crystal & space group & functional & result & expt. \\
\hline
Ra2BiIrO6 & Fm-3m & r²SCAN & plasma frequency 0.95 eV; rms Fermi velocity 1.41 ×10⁵ m/s; resistivity times mean free path 85.6 ×10⁻¹⁶ Ω m²; spin polarisation of current -100 % & - \\
intermetallic La4Ni3Pt & No. 25 & r²SCAN & states at Fermi level with spin-orbit coupling 0.75 per eV per atom; cohesive energy with spin-orbit coupling 4.79 eV/atom & - \\
SrCdAsF & No. 129 & r²SCAN & electron density of states mass 0.23 m_e; effective density of conduction states at 300 K 2.7e+18 per cm³; distance to the next conduction band 0.42 eV; hole mass 0.53 m_e; hole density of states mass 3.5 m_e; effective density of valence states at 300 K 1.6e+20 per cm³ & - \\
DyMo6Se8 & R-3 & r²SCAN & interband ε2 (3 eV) 13; interband ε2 (5 eV) 13 & - \\
V3PdCu & I4mm & r²SCAN & nearest neighbours (V–Cu) 2.56 Å; nearest neighbours (V–V) 2.57 Å; nearest neighbours (Pd–Cu) 2.61 Å & - \\
potassium sodium magnesium fluoride K4NaMg3F12 & No. 229 & r²SCAN & plasma frequency 0.94 eV; rms Fermi velocity 0.89 ×10⁵ m/s; resistivity times mean free path 51.3 ×10⁻¹⁶ Ω m²; spin polarisation of current -100 % & - \\
rubidium barium cadmium selenide Rb2BaCd2Se4 & No. 12 & r2SCAN+rVV10 & hole mass (along c) 0.53 m_e; hole mass (along b) 1.5 m_e; hole mass (normal to the bc plane) 40 m_e & - \\
Y3TaO7 & Cmcm & r²SCAN & mean Bader basin volume (Y) 12.4 Å³; mean Bader basin volume (Ta) 8.9 Å³; mean Bader basin volume (O) 14.1 Å³ & - \\
LiAg2BrCl2 & Cmc21 & r2SCAN+rVV10 shifted to the HSE06 gap & refractive index at long wavelengths 1.88; electronic permittivity 3.53; refractive index at 589 nm 1.93; birefringence at long wavelengths 0.061; birefringence at 589 nm 0.071; Abbe number 25 & - \\
rubidium sodium nickel fluoride Rb2NaNiF6 & No. 139 & r2SCAN+U & other spins edge below the valence band top 0.88 eV; other spins edge above the conduction band bottom 1.46 eV & - \\
Y6PoO12 & R-3 & r²SCAN & electron mass (in the ab plane) 1.2 m_e; electron mass (along c) 2.1 m_e & - \\
C11H19NO6 & No. 2 & r2SCAN+rVV10 & electrons per atom (filled shells, N 2p) 3.9; band centre from the valence band top (filled shells, N 2p) -6.82 eV & - \\
alpha-SnS & Pnma & r2SCAN+rVV10 & hole mass (along b) 0.15 m_e; hole mass (along a) 0.25 m_e; hole mass (along c) 1.0 m_e & hole mass = 0.2 m_e (orthorhombic, single crystal, in the basal plane, infrared free-carrier reflection), hole mass = 0.95 m_e (orthorhombic, density-of-states) \\
rubidium silver beryllium bromide RbAgBeBr4 & No. 11 & r2SCAN+rVV10 & electron density of states mass 0.37 m_e; effective density of conduction states at 300 K 5.7e+18 per cm³; distance to the next conduction band 0.51 eV; hole mass 2.3 m_e; hole density of states mass 6.0 m_e; effective density of valence states at 300 K 3.7e+20 per cm³ & - \\
Y3Ir2 & R-3 & r²SCAN & colour CIELAB (L*) 79; colour CIELAB (a*) -1; colour CIELAB (b*) 2; colour CIELAB (C*) 2 & - \\
(H3O)I·2H2O & No. 9 & r²SCAN & r2SCAN gap without the coupling 4.22 eV & - \\
K2LiPO4 & No. 12 & r²SCAN & energy above hull 0.0 meV/atom; cohesive energy 4.73 eV/atom; density 2.73 g/cm³ & - \\
RhPdPt2 & P4/mmm & r²SCAN & elastic constant (C11) 392 GPa; elastic constant (C12) 131 GPa; elastic constant (C13) 185 GPa; elastic constant (C33) 307 GPa; elastic constant (C44) 106 GPa; elastic constant (C66) 57.2 GPa & - \\
BaCa(HPO4)2 & No. 14 & r²SCAN & energy above hull 0.0 meV/atom; cohesive energy 5.34 eV/atom; density 3.65 g/cm³ & - \\
SrRh2SiP & No. 107 & r²SCAN & absorption of a small sphere in water (400 to 700 nm) 19 μm²/μm³; absorption of a small sphere in water (700 to 1350 nm) 6.5 μm²/μm³ & - \\
rubidium neptunium ruthenium oxide Rb2Np3RuO12 & No. 166 & HSE06 & theoretical least direct gap 1.49 eV & - \\
intermetallic Sr2PdAu3Ga4 & No. 115 & r²SCAN & bulk modulus 79 GPa & - \\
intermetallic MgFePd2 & No. 123 & r²SCAN & magnetic moment 0.0 μB per atom & - \\
Na3HO & No. 11 & r²SCAN & distance to the next valence band 0.00 eV & - \\
intermetallic Cu5Au6Zn & No. 10 & r²SCAN & permittivity at 633 nm (ε1) -11; permittivity at 633 nm (ε2) 5.5 & - \\
Ba2Pd2SbAs & No. 187 & r2SCAN+rVV10 & reflectance (450 nm) 37 %; reflectance (550 nm) 46 %; reflectance (633 nm) 43 %; reflectance (650 nm) 43 % & - \\
Ba2CaCuNi2F14 & No. 15 & r2SCAN+U & nearest neighbours (Ni–F) 1.79 Å; nearest neighbours (Cu–F) 1.89 Å; nearest neighbours (Ca–F) 2.26 Å; nearest neighbours (Ba–F) 2.69 Å & - \\
barium strontium hydride BaSr4H10 & No. 166 & r²SCAN & mean Bader basin volume (Ba) 28.1 Å³; mean Bader basin volume (Sr) 20.2 Å³; mean Bader basin volume (H) 15.5 Å³ & - \\
BiCr(PO4)2 & No. 164 & r2SCAN+U & magnetic moment 0.0 μB per atom & - \\
C9H10N4O3 & No. 2 & r2SCAN+rVV10 & electron effective mass 4.30 electron masses & - \\
K2V3Br8 & C2/m & HSE06 & sizes of the largest moments within atomic spheres (V) 2.59 μB & - \\
MgMn2V2O8 & Amm2 & r2SCAN+U shifted to the HSE06 gap & refractive index at long wavelengths 2.08; electronic permittivity 4.33; refractive index at 589 nm 2.17; birefringence at long wavelengths 0.076; birefringence at 589 nm 0.102; Abbe number 15 & - \\